Calculations on an In_{As}^{0} center (site 2 of 3) in In8N3As5 (Pmm2) (32-atom cell, chemical potentials of the pure elements) with vdW-DF-cx (remark: doubtful: it includes the strain energy of another functional's geometry) yield an energy of formation of 1.8 eV.
Calculations on a H_{i}^{0} center in SnPbLi2S2Se2 (C2) (32-atom cell, chemical potentials of the pure elements) with PET-OMAD-S (machine-learned potential) yield an energy of formation of 0.5 eV.
Calculations on a v_{Gd}^{0} center in GdMg3 (Fm-3m) (Mg-rich limit, 32-atom supercell) with r2SCAN (remark: not the ground state) yield an energy of formation of 0.3 eV.
Calculations on a v_{Au}^{0} center (site 3 of 3) in Ga3InAu4Sr2 (P-4m2) (30-atom cell, chemical potentials of the pure elements) with r²SCAN+SOC (remark: doubtful: it includes the strain energy of another functional's geometry) yield an energy of formation of 1.5 eV.
With LDA, we obtain for a v_{O}^{0} center in Sc4CNO2 (I4/mmm) (40-atom cell, chemical potentials of the pure elements) (remark: doubtful: it includes the strain energy of another functional's geometry) an energy of formation of 7.2 eV.
Calculations on a neutral Te-on-Se antisite (site 3 of 3) in a sheet of Pt2Se3Te (24-atom cell, from the pure elements) with SevenNet-l3i5 (machine-learned potential) (remark: doubtful: it includes the strain energy of another functional's geometry) yield an energy of formation of 0.0 eV.
With optPBE-vdW, we obtain for a v_{Hf}^{0} center (site 1 of 2) in Hf3Si (I4/mmm) (Hf-rich limit, 36-atom supercell) an energy of formation of 1.5 eV.
Calculations on a v_{S}^{0} center (site 7 of 7) in Mo2Nb2S7Se (P3m1) (36-atom cell, chemical potentials of the pure elements) with rev-vdW-DF2 yield an energy of formation of 2.9 eV.
With rev-vdW-DF2, we obtain for a S_{Hg}^{0} center (next to 2 Cl) in Hg2K2SO3Cl4 (P21/m) (24-atom cell, chemical potentials of the pure elements) (remark: doubtful: it includes the strain energy of another functional's geometry) an energy of formation of 2.5 eV.
With MACE-MPA-0 (machine-learned potential), we obtain for a v_{Br}^{0} center in Zn2PBr (P-4m2) (32-atom cell, chemical potentials of the pure elements) an energy of formation of 2.5 eV.
Calculations on a Te_{Ge}^{0} center (site 5 of 6) in SnGe6STe6 (Cm) (42-atom cell, chemical potentials of the pure elements) with LDA (remark: doubtful: it includes the strain energy of another functional's geometry) yield an energy of formation of 1.0 eV.
With r²SCAN+D3(BJ), we obtain for a v_{Cs}^{0} center (site 2 of 2) in Cs2GeSe4 (P-1) (28-atom cell, chemical potentials of the pure elements) (remark: doubtful: it includes the strain energy of another functional's geometry) an energy of formation of 4.2 eV.